Simulation summary

monoclinic hafnium oxide, defect pair of a W dopant on a Hf site and an O vacancy defect, charge -1, spin 3/2, on the O site with 3 Hf at a mean 2.08 Å, about C1 symmetry, nucleus: Hf with 7 O at 2.07 to 2.27 Å, 3.51 Å from the atom with the most spin
functional: HSE
remark: hardly checked against measurements for such a metal; the isotropic part lacks core polarization
hafnium-177 hyperfine interaction tensor eigenvalue closest to zero: 3.34 MHz
¹⁷⁷Hf A-tensor eigenvalue of intermediate magnitude: 3.66 MHz
largest-magnitude principal value of the ¹⁷⁷Hf hyperfine tensor: 4.42 MHz